Simulation summary

Compound & Space group & Functional & Remark & Energy of mixing from K2NiAs2 and K2PdAs2 in the Cmcm structure [meV/atom] \\
\hline
monoclinic potassium nickel palladium arsenide K$_{4}$NiPdAs$_{4}$ & C2/m, #12 & HSE06 & doubtful: it includes the strain energy of another functional's geometry & -1.701 \\